First-principles data

TaNi6Cd (P4/mmm) | DFT (PBEsol) | elastic stiffness coefficient c33 273.2 GPa | elastic stiffness coefficient c44 119.8 GPa | VRH Poisson's ratio 0.310 | polycrystalline longitudinal sound velocity 5.398 km/s | polycrystalline shear wave velocity 2.831 km/s | Debye temperature (elastic) 410.8 K